Simulation summary

| formula | space group | functional | remark | formation energy [eV per atom] |
|---|---|---|---|---|
| Ti2Hf2CN3 | Imm2 | rSCAN | doubtful: it includes the strain energy of another functional's geometry | -1.79 |
| Al6 N1 P5 | Pmm2 | r2SCAN+D3(BJ)-ATM | - | -0.75 |